Computed values

[r2SCAN] Li2PdIn (space group F-43m): volume per atom = 16.0 A^3/atom
[PET-OMat-S (machine-learned potential)] Al2SbBi (space group Pm, #6), Pm order with 44% unlike pairs: volume per atom = 31.8 A^3/atom
[WC] BiSbSe3 (space group Cc): volume per atom = 26.7 A^3/atom
[WC] Sn2SeO3 (space group R-3m): volume per atom = 17.3 A^3/atom
[PW91] LiInHf2O6 (space group Pmm2): volume per atom = 14.6 A^3/atom
[PBEsol] InAl3O6 (space group Cm, #8), +2.4% biaxial strain in the (010) plane: volume per atom = 11.0 A^3/atom
[PBEsol] Cs4Sb3Cl3 (space group Cm, #8): volume per atom = 46.0 A^3/atom
[rigid-ion Morse (force field)] Mg2TiGeO6 (space group R3, #146), -3% biaxial strain in the (0001) plane: volume per atom = 9.8 A^3/atom
[MACE-MPA-0+D3(BJ) (machine-learned potential)] Mg3CdZn4O8 (space group Pm, #6): volume per atom = 12.5 A^3/atom
[revPBE+D3] Zn2SSe (space group P3m1, #156): volume per atom = 20.7 A^3/atom
[PBEsol] Ga3P2As (space group P3m1, #156), at 4 GPa: volume per atom = 20.0 A^3/atom
[WC] Au2PbSnO4 (space group P-3m1, #164): volume per atom = 17.1 A^3/atom